When a Si vacancy with added 3 H near the interface of HfO2/SiO2 on Si0.75Ge0.25(001) strained to Si (3.1 Å into Si0.75Ge0.25 from interface 1 (top (001) face of Si0.75Ge0.25, in contact with SiO2)) is calculated with HSE06 (remark: one site in one model; not checked against measurements), the binding energy (positive if bound) relative to 3 separate atoms of interstitial H 6.6 Å into the Si0.75Ge0.25 (Fermi level at the VBM of Si0.75Ge0.25) is 5.76 eV.